Au5InSb (P4/mmm); PET-OMat-S (machine-learned potential); ΔH_f -0.05 eV per atom
TiTa2Nb3 (P4/mmm), ε_[110] = +1.5%, uniaxial; HSE06; mean atomic volume 17.8 Å3/atom
Ba6SSe3Te2 (C2/m); vdW-DF-C09 (remark: doubtful); conduction-band effective mass 0.36 m₀
Re4CoNiSn6 (Immm); r2SCAN; density of electronic states g(E) within roughly 0.4 eV on either side of the Fermi level 0.572 states/eV per atom; frequency of the highest optical mode at Γ in the computed cell 224.8 cm⁻¹
SrZrGe2O7 (C2); PBEsol; ε(0) 14.0
SrInGaSnO6 (R3); MACE-MPA-0 (machine-learned potential); mean atomic volume 13.1 Å3/atom
Ag2CdSnSe2Te2 (Fmm2); r2SCAN; ΔH_f -0.33 eV per atom
TiMoRu3Co3 (P-4m2); PBEsol+DMFT; maximum PM-phase persistent d-shell moment 0.401 μB; max. d-shell μ_inst 1.763 μB; mass enhancement m*/m 1.412
K2HfTaO6 (Fm-3m); LDA; mean atomic volume 13.0 Å3/atom
In4N2PSb (P3m1), -3% isotropic strain within the (0001) plane; LDA; mean biaxial stress (tension positive) -3.352 GPa
Ag2CuAl (P4mm); PBEsol; density of electronic states g(E) within roughly 0.2 eV on either side of the Fermi level 0.257 states/eV per atom; mean carrier speed at the Fermi energy 9.564 10⁵ m/s; Hill-averaged shear modulus G_H 36.75 GPa; VRH Young's modulus 100.4 GPa; elastic stiffness coefficient c11 152.4 GPa; elastic stiffness coefficient c12 109.8 GPa
InAl3B2P6 (P3m1); r2SCAN (remark: without LO-TO splitting); highest-frequency Γ mode without LO–TO splitting 713 cm⁻¹
Nb2Se5 (C2/m); PBEsol (remark: without LO-TO splitting); highest-frequency Γ mode without LO–TO splitting 306 cm⁻¹
Rb2SnBrI3 (Immm); PET-OMat-S (machine-learned potential); minimum optical phonon frequency ω_min at the Γ point (imaginary modes negative) -26.32 cm⁻¹
SrH2CaO2BrCl (Cm), on the lattice of SrH2PbO2BrCl; HSE06; theoretical E_gap 5.68 eV
ordered Hg0.25Cd0.75Se0.25Te0.75 (R3m); PBEsol (remark: without LO-TO splitting); highest-frequency Γ mode without LO–TO splitting 180 cm⁻¹